Computed values

## Fe8S4TeSe3, sheet
rSCAN results
remark: doubtful: it includes the strain energy of another functional's geometry
mixing enthalpy ΔH_mix with respect to Fe2SSe and Fe2STe in the same 2D structure: -0.50 meV/atom

## Fe4S2TeSe, isolated sheet
SevenNet-0 (machine-learned potential) results
remark: doubtful: the cell and its end members may not have kept one structure
mixing enthalpy ΔH_mix with respect to Fe2SSe and Fe2STe in the same 2D structure: 2.496 meV/atom